Simulation summary

Calculations on substitutional Ba on the Hf site adjacent to a vacant O site in monoclinic hafnia with r²SCAN (remark: the host may rearrange around Ba_Hf–v_O(+2); a lower state of Ba_Hf–v_O(+2) may be missing; the host may rearrange around Ba_Hf(0)) yield a binding energy (isolated defects minus complex) for Ba_{Hf}⁰ + Va_{O}²⁺ ⇌ (Ba_{Hf}-Va_{O})²⁺ of 1.78 eV.